We ran r2SCAN meta-GGA on the (010) facet of Na2UO3 (C2/m, no. 12) (thickness t = 5.1 Å) and found that its magnetic moment is 0.3 μB per atom.
We ran GGA-PBEsol on a neutral Ge-on-Rh antisite in CaRhGe2 (C2/m) (32-atom cell, from the pure elements) and found that its formation energy is 1.0 eV.